When Ta3Ni2 (I4/mmm, #139) is calculated with PBEsol+DMFT, the highest long-lived on-site d-electron moment in the paramagnetic (PM) phase is 0.037 Bohr magnetons, the largest instantaneous d-shell moment m_inst is 1.043 Bohr magnetons and the quasiparticle mass renormalization is 1.080.
When SrAuS2 (C2/m, #12) is calculated with hybrid DFT (HSE06), the calculated minimum direct band gap is 1.889 eV.
When Mn2FeNi3 (P4/mmm, #123) is calculated with MEAM (force field), the mean atomic volume is 11.6 A^3/atom.
We ran rev-vdW-DF2 on elemental sulfur (P2_1/c, #14) (pressurized to 1.5 GPa) and found that its calculated minimum direct band gap is 1.713 eV.
We ran PET-MAD-S 1.6 (machine-learned potential) on AgCd5 (I4/mcm, #140) (remark: doubtful: the cell is unstable against strain in DFT) and found that its bulk modulus B is 57 GPa.
When Rh7Ag (Fm-3m, #225) (+1.2% (001) biaxial strain) is calculated with DFT (r2SCAN), the calculated E_gap is 0.00 eV.
When Sr2BiTaO6 (C2/m, #12) is calculated with MACE-MPA-0+D3(BJ) (machine-learned potential), the formation enthalpy is -2.78 eV per atom.
We ran DFT (LDA) on C22H24S4 (P-1, #2) and found that its orientationally averaged effective hole mass (harmonic average) is 2.200 m_e.
We ran HSEsol on Pt5Cu (P-62m, #189) ([0001]–[1-100] shear strain: +3.6%) and found that its near-Fermi-level density of states (DOS, window half-width ≈ 0.2 eV) is 1.162 states/eV per atom, its strain energy Es is 2.323 meV/atom and its tangential stress is 1.310 GPa.
When Pd2GeS6 (C2/m, #12) is calculated with DFT (LDA), the CBM effective mass is 0.68 m_e.
We ran DFT (r2SCAN) on Fe3Pd5 (Cmmm) (spins ferromagnetic) and found that its lattice parameter along the a axis is 7.609 Å, its unit cell dimension b is 7.793 Å, its lattice constant c is 3.804 Å, its crystallographic density Dx is 10.30 g/cm3 and its mean nearest-neighbor separation is 2.660 Å.
When In4SbSe3 (I4/mmm) (+0.5% biaxial strain in the (001) plane) is calculated with PET-OMAD-S (machine-learned potential), the mean atomic volume is 25.2 A^3/atom.
We ran DFT (r2SCAN) on Pb2Si2CGe3 (Cmm2, #35) (at the lattice parameters of Sn2Si2CGe3) and found that its calculated E_gap is 0.00 eV.
We ran rev-vdW-DF2 on NaCoCl3 (Cmc2_1, #36) and found that its orientationally averaged effective hole mass (harmonic average) is 3.230 m_e and its largest single-site spin moment (m_max) is 2.430 Bohr magnetons.
We ran DFT-PBEsol on Na2TlPO4 (I-42m, #121) and found that its mean atomic volume is 14.4 A^3/atom.
When Bi2Sc2O (P4/mmm, #123) (pressurized to 8 GPa) is calculated with DFT (r2SCAN), the near-Fermi-level density of states (DOS, window half-width ≈ 0.2 eV) is 0.696 states/eV per atom.
We ran DFT (r2SCAN) on Ni2InSn3 (P4_2/mcm, #132) and found that its mean atomic volume is 19.8 A^3/atom.
When Nb2FeZn (P4/mmm) is calculated with DFT (LDA), the calculated E_gap is 0.00 eV.
When CoTeCl (C2/m, #12) is calculated with r2SCAN+rVV10 (remark: doubtful), the CBM effective mass is 0.71 m_e.
When potassium metaniobate (Pm-3m, #221) is calculated with HISS, the calculated E_gap is 3.54 eV.
We ran HSE12s on Hf2Ti4NiSb (Pm) (-1.6% biaxial strain in the (100) plane) and found that its calculated E_gap is 0.00 eV.
When RhNiCuIn2 (P3m1, #156) (pressurized to 3 GPa) is calculated with BEEF-vdW, the mean atomic volume is 17.1 A^3/atom.
We ran WC on NbSn3S5Se3 (Cm) and found that its calculated E_gap is 0.00 eV.
We ran r2SCAN+rVV10 on TlGeS3 (P-31m, #162) and found that its mean atomic volume is 23.4 A^3/atom.
We ran hybrid DFT (HSE06) on MgHfTiO5 (Cmc21) and found that its calculated E_gap is 4.93 eV.
When In6AlN5Sb2 (R3m, #160) is calculated with GAM (remark: doubtful: it includes the strain energy of another functional's geometry), the formation enthalpy is 0.37 eV per atom.
When a sheet of Pt3S2Te2Se2 (-1% biaxial strain in its plane) is calculated with DFT-PBEsol, the calculated minimum direct band gap is 0.812 eV.
When ScHfTaO6 (P-31c, #163) (-2.25% (0001) biaxial strain) is calculated with HSE06+BSE, the lowest direct exciton binding energy is 0.569 eV, the energy of the first bright exciton is 4.870 eV and the BSE refractive index at 589 nm is 2.248.
We ran optB86b-vdW on BI3 (P63/m) (at 6 GPa) and found that its calculated E_gap is 1.93 eV.
We ran DFT-PBEsol on Hf2Mg2C (R-3m, #166) (at the lattice parameters of Hf2In2C) and found that its mean nearest-neighbor separation is 2.473 Å and its Mg-site bond length averaged over the 10 nearest neighbours is 3.189 Å.
When Sn4PbSi3 (Amm2, #38) is calculated with hybrid DFT (HSE06) (remark: doubtful: it includes the strain energy of another functional's geometry), the formation enthalpy is 0.22 eV per atom.
We ran MACE-MPA-0 (machine-learned potential) on ordered Sn1.5Si1.5C4 (R3m, #160) and found that its bulk modulus B is 172 GPa.